Simulation summary

With ωB97M-V//r²SCAN+rVV10, we obtain for the reaction OH* + BuSH → SBu* + H2O (BuSH = butanethiol) on α-cristobalite SiO2(101) with 4.9 single silanols per nm² (1.63 nm² cell) (remark: not checked against measurements) a ΔE, separated reactants → separated products of 0.28 eV.
Calculations on the reaction MoF6 → MoF5* + F* (dissociative adsorption) on bare α-Al2O3(0001) (1.37 nm² cell) with RPBE//r²SCAN+rVV10 (remark: not checked against measurements) yield a reaction energy at the most stable site found, from separated reactants to product of -1.97 eV.